First-principles data

At the HISS level, interstitial O near the interface of Hf0.5Zr0.5O2/SiO2 on Si(001) (0.7 Å into the amorphous SiO2 from interface 2, the first interface of SiO2 with Hf0.5Zr0.5O2, bonded to 1 Hf + 2 Zr at charge 0, bonded to 1 Hf + 2 Si at charge -2) (remark: one site in one model; a metastable level in HSE06; the defect moves or rebonds away from this site; its depth differs with its charge; the same calculation in HSE06 missed its lab check) shows a 0/-1 trap level above the silicon valence band edge of 0.45 eV. At the HISS level, interstitial H near the interface of ZrO2/SiO2 on Si(001) (1.3 Å into the amorphous SiO2 from interface 1, the upper (001) face of Si against SiO2, bonded to 1 O at charge +1, bonded to 1 Si at charge -1) (remark: one site in one model; its rebonding leaves an atom further out short of a bond; not converged with the cell's size; its depth differs with its charge; the same calculation in HSE06 missed its lab check) shows a 0/-1 trap level above the silicon valence band edge of 0.95 eV. At the TASK level, an O vacancy with added H near the interface of HfO2 on Si(001) (1.1 Å into the amorphous HfO2 from interface 1, the upper (001) face of Si against HfO2) (remark: one site in one model; includes a wider rearrangement of the stack; its depth differs with its charge; the same calculation in HSE06 missed its lab check) shows a +1/-1 trap level above the silicon valence band edge of 0.93 eV. According to HSE06, P_Si + H near the SiO2/Si(001) interface (at a depth of 7.8 Å in the Si from interface 1) (remark: one site in one model; the passivant doesn't stay bonded at the defect; this method missed its lab check) has a +2/0 trap level above the silicon valence band edge of 0.25 eV. According to HSE06, a Si vacancy with added 3 H near the interface of HfO2/SiO2 on Si(001) (3.0 Å into the Si from interface 1, the upper (001) face of Si against SiO2) (remark: one site in one model; this method missed its lab check) has a +1/0 trap level above the silicon valence band edge of 0.22 eV and a 0/-1 trap level above the silicon valence band edge of 0.93 eV. At the HSE06 level, H interstitial near the Si2N2O–Si(001) interface (d = 2.7 Å into Si from interface 1, N-bonded (1) for q = +1, Si-bonded (1) for q = -1) (remark: one site in one model; a metastable level; this method missed its lab check) shows a 0/-1 trap level above the silicon valence band edge of 0.66 eV, a (0/-1) charge transition level below the CBM of Si of 0.47 eV, a (0/-1) charge transition level above the VBM of amorphous Si2N2O of 2.15 eV and an energy from the 0/-1 transition level up to the amorphous Si2N2O CBM of 2.86 eV. According to HSE06, Pt on Si's site near the interface of pseudomorphic Si0.75Ge0.25 on Si(001) (Si side of interface 1, 1.9 Å in, site bound to 4 Si) (remark: one site in one model) has a 0/-1 trap level above the silicon valence band edge of 0.89 eV and a (0/-1) charge transition level below the CBM of Si of 0.23 eV. At the HSE06 level, an N vacancy with added F near the Si3N4/Si(001) interface (2.1 Å into the a-Si3N4 from interface 1) (remark: one site in one model; one charge is only metastable; includes a wider rearrangement of the stack; this method missed its lab check) shows a -1/-2 trap level above the silicon valence band edge of 2.26 eV. At the TASK level, O interstitial near the Al2O3–Si(001) interface (0.6 Å into the Si from interface 2, the lower (001) face of Si against Al2O3, bonded to 2 Si at charge 0, bonded to 2 Al at charge -2) (remark: one site in one model; a metastable level in HSE06; not converged with the cell's size; its depth differs with its charge; the same calculation in HSE06 missed its lab check) shows a -1/-2 trap level above the silicon valence band edge of 0.34 eV. According to HISS, Fe interstitial near the Si4O5N2–Si(001) interface (0.2 Å into the Si from interface 2, bonded to 1 N + 4 Si at charge +2, bonded to 1 N + 5 Si at charge -1) (remark: one site in one model; one charge is only metastable) has a +1/0 trap level above the silicon valence band edge of 1.56 eV.